Computed values

the IrHF + F⁺ + 2e⁻ channel in the electron ionization of gas-phase IrHF$_2$ was studied in PBE0-D3(BJ)//ωB97X-D3(BJ) (remark: not checked against measurements; a ground state's spin is unsure), where its thermochemical threshold at 0 K equals 22.16 eV.

Within DFT-r2SCAN, a free-standing 3.04 nm thick (110) film of NiAl (Pm-3m) (15 atomic layers, with 8.6 H atoms/nm² adsorbed in an ordered layer on the top face) (remark: this method missed its lab check on elements' work functions) is found to have an average work function of the top and bottom surfaces of 4.60 eV.

The etch step *RhCl2 + *Cl → RhCl3(g) (the Rh is an adatom, and takes Cl from the terrace) on Cl-covered Rh(111) (4.0 Cl atoms per nm² on the terrace) (0.99 nm² surface cell) was studied in RPBE//r²SCAN+rVV10 (remark: not checked against measurements; a higher saddle may lie on the way; its electronic state is in doubt; r2SCAN+rVV10's magnetism here may be an artefact; the open-shell product is less sure), where its effective barrier including desorption, defined as the largest rise from any state to a later state equals 2.76 eV.

Within transition-state theory on r²SCAN+rVV10, the reaction Al-O + H2O → Al-OH + H-O of one molecule with one Al-O bond in Al$_2$O$_3$ (amorphous) (one site selected for a low-lying transition state and product, d(Al–O) = 1.83 Å, ∠Al–O–Al = 118° and 148° involving this bond, attacked Al with 5 O neighbors, leaving O with 3 Al) (remark: not checked against measurements; a learned potential made the glass; other bonds change too; may be several orders of magnitude too high; the search is unsure in glasses with a metal; no tunnelling or back reaction) is found to have a decadic logarithm of the rate coefficient in s⁻¹ for a molecule in the site neighbouring the bond at 25 °C of 11.4.

OCHNCHO* → CHNCHO* + O* on Cu(111) was studied in rev-vdW-DF2, where its TS O···C distance (bond cleavage) equals 2.03 angstrom, its magnitude of the TS imaginary frequency with the slab atoms held fixed equals 238 cm-1, its q$_{Bader}$(ads) at the TS equals -1.27 e and its change in forward activation energy on including zero-point energy equals -0.11 eV.

A substitutional S dopant in Nb (Im-3m) was studied in PBEsol + defect scattering theory, where its dρ_0/dc (c → 0) equals 6.60 μΩ cm per at.%.

A Ga-for-Si substitution in low quartz (SiO$_2$) (charge +1, spin 1, about C1 symmetry, nucleus: O with 2 Si at 1.59 to 1.64 Å, 2.48 Å from the atom with the most spin) was studied in DFT-HSE06 (remark: HSE06, which gave the structure, may spread the hole too far), where its ¹⁷O hyperfine coupling (A$_{xx}$ + A$_{yy}$ + A$_{zz}$)/3 equals -3.28 MHz, its ¹⁷O dipolar hyperfine coupling T (A∥ = a$_{iso}$ + 2T) equals -11.5 MHz, its spin density integrated over the atom's Voronoi cell equals 0.127 electrons, its N$_s$↑ − N$_s$↓ in the atom's PAW sphere equals 0.002 electrons and its site-projected net spin of p character (PAW sphere) equals 0.115 electrons.

the dissociation of MnI$_2$ into MnI and I in the gas phase was studied in ωB97M-V//ωB97X-D3(BJ) (remark: not checked against measurements), where its bond dissociation energy at 0 K equals 3.27 eV.

A surface Si atom (bonded to F and 2 Si, and to O of the adsorbate; 1.4 Å below the adsorbate-free surface's top heavy atom) beside reacted CoCp(CO)2 (inserted into a surface Si-Si bond) on Si(100)-(2×1), with one F on each dimer atom (coverage 0.85 per nm²) was studied in r²SCAN+rVV10 (remark: other products may be lower), where its bonded Si–F distance equals 1.60 angstrom, its lower end of the Si–Si bond-length range equals 2.32 angstrom, its maximum Si–Si bond length equals 2.36 angstrom and its Si–O bond length to the adsorbate equals 1.64 angstrom.

the AlF$_2$ + O⁺ + 2e⁻ channel in the electron ionization of gas-phase AlOF$_2$ was studied in r²SCAN-D4//ωB97X-D3(BJ) (remark: not checked against measurements), where its thermochemical threshold at 0 K equals 18.25 eV.

Within DFT-r2SCAN, an O atom (bonded to 4 In; to 3 In without the defect; 3.51 Å from the defect) at interstitial H (charge +1; as a hydroxyl; nearest metals In at 2.7 Å, In at 2.8 Å, In at 2.8 Å, In at 3.0 Å and In at 3.0 Å) in amorphous ternary oxide containing indium and gallium in a mole ratio of 3 to 1 (remark: such values missed their lab check; a learned potential made the glass; includes a lasting rearrangement of the glass) is found to have a ¹⁷O quadrupole coupling C_Q (eQV_zz/h) of 1.76 MHz and a η$_Q$ of 0.54.

Within HSE06 at r²SCAN's lattice, the complex formed by an O-for-C substitution and an O-for-C substitution in 4H-SiC (P6$_3$mc) (4H polytype, charge +2, C1 symmetry, atom: the defect's O with the shorter distance to its nearest Si, with 3 Si as neighbours) is found to have a highest single-atom vibrational wavenumber with all other atoms frozen of 591 cm-1.